Relaxed structures from a DFT study of these cases:
- the A step (close-packed, with a square microfacet) on the (111) surface of Co (Fm-3m); unreconstructed, one layer high, from the vicinal (112) surface with terraces 5.7 Å wide
- the (112) surface of Co (Fm-3m); unreconstructed, vicinal to (111)

They can include metastable forms, forms that only their symmetry keeps from distorting, and reference structures, such as a clean host or a free molecule. Many lattices were held, and may come from another functional.

A slab (24 Co atoms, net moment 39.5 μB), relaxed in PBEsol:
24
Lattice="2.4482 0 0 0 5.9969 0 0 0 28.3" pbc="T T F"
Co 1.836 1.012 6.119
Co 0.612 2.979 6.788
Co 1.836 4.988 7.381
Co 0.612 0.987 8.134
Co 1.836 2.984 8.848
Co 0.612 4.989 9.526
Co 1.836 0.999 10.272
Co 0.612 3.001 10.969
Co 1.836 4.992 11.673
Co 0.612 0.996 12.377
Co 1.836 2.995 13.09
Co 0.612 4.998 13.79
Co 1.836 0.999 14.51
Co 0.612 3.002 15.21
Co 1.836 5.001 15.923
Co 0.612 1.005 16.627
Co 1.836 2.996 17.331
Co 0.612 4.998 18.028
Co 1.836 1.008 18.774
Co 0.612 3.012 19.452
Co 1.836 5.01 20.166
Co 0.612 1.009 20.919
Co 1.836 3.018 21.512
Co 0.612 4.985 22.181

A slab (17 Co atoms, net moment 28.1 μB), relaxed in PBEsol:
17
Lattice="2.4482 0 0 0 5.9969 0 0 0 23.3" pbc="T T F"
Co 0 2.008 6.105
Co 1.224 3.977 6.765
Co 0 5.982 7.364
Co 1.224 1.983 8.113
Co 0 3.984 8.824
Co 1.224 5.989 9.509
Co 0 2.002 10.244
Co 1.224 4.004 10.956
Co 0 0 11.65
Co 1.224 1.993 12.344
Co 0 3.995 13.056
Co 1.224 0.008 13.791
Co 0 2.013 14.476
Co 1.224 4.014 15.187
Co 0 0.015 15.936
Co 1.224 2.02 16.535
Co 0 3.989 17.195
